DFT results

Q: What does B3LYP-D4/C-PCM give for the second transition structure for H$_2$O$_2$ oxidation of the Ge-Si bond in water, GeH$_2$(SiH$_3$)-SiH$_3$ cluster representing SiGe (6 further explicit waters, etchant at 1 mol/L, multistep oxidation; at this point: Ge-Si breaks)?
A: The Ge–Si(leaving group) distance is 2.979 Å and the magnitude of the imaginary frequency ν‡ is 64 1/cm.

Task: estimate the B3LYP-D4/C-PCM result for TS-2 of aqueous HF$_2$⁻ attack, with NH$_4$⁺, cleaving the Ge–Si bond in GeH(OH)$_2$-SiH$_3$, a SiGe cluster model (3 further explicit waters, etchant at 1 mol/L, its parts already together, associative path; at this point: Ge-Si breaks).
Answer: Ge–Si(leaving group) distance 3.495 Å and magnitude of the imaginary frequency ν‡ 109 1/cm

Task: estimate the B3LYP-D4/C-PCM result for the intermediate in the aqueous cleavage of the Ge-Si bond of Ge(SiH3)2(OH)-SiH3 (a cluster model of SiGe) by F⁻ with NH4⁺ (3 further explicit waters, etchant at 1 mol/L, its parts already together, direct path with no adduct; at this point: with the bond broken and a new group on the center).
Answer: Ge–Si(leaving group) distance 4.139 Å, internuclear separation R(Ge–F) of the new bond 1.841 Å and entering group–reaction centre–leaving group bond angle 98 °

Task: estimate the B3LYP-D4/C-PCM result for the transition state in the aqueous oxidation of the Ge-Si bond of GeH3-SiH3 (a cluster model of SiGe) by peracetic acid with HF (3 further explicit waters, etchant at 1 mol/L, its parts already together, one-step oxidation; at this point: Ge-O forms, Si-O forms, Ge-Si breaks, O-O breaks and H transfer).
Answer: Ge–Si(leaving group) distance 2.494 Å, magnitude of the imaginary frequency ν‡ 549 1/cm, d(Ge–O) of the forming bond 2.669 Å and ∠(incoming group···central atom–leaving group) 42 °

Task: estimate the B3LYP-D4/C-PCM result for transition state 2 for aqueous-phase rupture of the Ge–Si bond by H₂O in a GeH$_2$(SiH$_3$)-SiH$_3$ cluster representing SiGe (6 further explicit waters, in pure water, direct path with no adduct; at this point: 2 H transfers).
Answer: Ge–Si(leaving group) distance 4.246 Å and magnitude of the imaginary frequency ν‡ 694 1/cm

Task: estimate the B3LYP-D4/C-PCM result for the first transition state in the aqueous oxidation of the Ge-Si bond of Ge(SiH3)(OH)F-SiH3 (a cluster model of SiGe) by peracetic acid (3 further explicit waters, etchant at 1 mol/L, multistep oxidation; at this point: Si-O forms and 3 H transfers).
Answer: Ge–Si(leaving group) distance 2.445 Å and magnitude of the imaginary frequency ν‡ 542 1/cm